Calculated properties

BiIrS (space group P2_13)
functional: QSGW
minimum direct band gap (QSGW): 1.65 eV

AgZnGaS3 (space group Cm)
functional: G0W0 from r2SCAN
calculated electronic energy gap Eg in the G0W0 approximation: 2.15 eV

TaBe (space group Fd-3m)
functional: DFT-r2SCAN
calculated density: 12.06 g/cc
atomisation energy per atom: 6.00 eV/atom
total density of states (TDOS) at EF: 0.771 per eV per atom

NaTaN2 (space group P-62m)
functional: DFT-r2SCAN
calculated density: 5.16 g/cc
energy above the lowest-energy combination of other phases: 106 meV/atom
atomisation energy per atom: 5.66 eV/atom

Sr3Th2Sn2As6 (space group R-3m)
functional: r2SCAN+rVV10
E_f: -1.24 eV/atom

yttrium oxyorthogermanate (space group C2/c), face: (1 0 -1)
functional: a search for surface states (r2SCAN)
calculated surface band gap: 4.49 eV

Rb2Sr2GeNb2O10 (space group P4/mmm)
functional: DFT-r2SCAN
V/N: 13.9 Å3/atom

InAlP2 (space group Pmc2_1)
functional: a search for surface states (r2SCAN)
remark: may differ on a face or cut of like energy
calculated total in-gap energy width of surface states: 0.11 eV
calculated band gap narrowing due to occupied surface states: 0.00 eV
calculated energy depth to which empty surface states extend into the bandgap: 0.11 eV

ZnBe2O3 (space group Cmc2_1)
functional: DFT-r2SCAN
optical dielectric constant calculated with r2SCAN: 3.36

Ca15Sc(AsO3)(SeO3)15 (space group P1)
functional: r2SCANh
E_f: -2.06 eV/atom

Y23AgAl8O48 (space group Pm)
functional: G0W0 from r2SCAN, before the exciton
calculated Eg (G0W0, no excitonic correction): 3.59 eV

Hg3Zn2Be5Te10 (space group I-4)
functional: DFT-r2SCAN
bulk modulus B0: 51 GPa

WMo3N6 (space group P6_3/mcm)
functional: DFT-r2SCAN
calculated band gap Eg: 0.00 eV

germanium(IV) selenide (space group P2_1/c), (100) surface
functional: r2SCAN+D4
ionization potential: 6.07 eV

Ir10Be3Ga7 (space group P4mm), (115) surface
functional: DFT-r2SCAN
surface energy γ: 1.94 J/m²

HfCoGa5 (space group P4/mmm), (100) surface, ISPIN = 1
functional: DFT-r2SCAN
surface energy γ: 1.18 J/m²